According to hybrid DFT (HSE06), a Mg dopant on a Hf site in polar orthorhombic HfO2 (Pca21) (remark: the host may rearrange around Mg_Hf(0)) has a metastable (0/-1) CTL above the VBM of 1.17 eV and a metastable (0/-1) CTL below the CBM of 4.91 eV.